First-principles data

r2SCAN+rVV10 shifted to the HSE06 gap gives monoclinic YIn3Se6 (space group No. 11) a refractive index at long wavelengths of 3.11, an electronic permittivity of 9.65, a refractive index at 589 nm of 3.52, a birefringence at long wavelengths of 0.177, a birefringence at 589 nm of 0.146 and an onset of direct absorption at 1 per μm of 1.47 eV.

r2SCAN shifted to the HSE06 gap predicts that monoclinic Li4(OH)3I (space group No. 11) has a refractive index at long wavelengths of 1.61, an electronic permittivity of 2.58, a refractive index at 589 nm of 1.63, a birefringence at long wavelengths of 0.021, a birefringence at 589 nm of 0.021 and a Abbe number of 36.